Calculated properties

Within revPBE, lacunar spinel GaV4Se8 (F-43m) is found to have a m_spin(V) of 1.20 μ_B.

Within revPBE+D3, layered LiVO2 (R-3m) is found to have a m_spin(V) of 1.18 μ_B.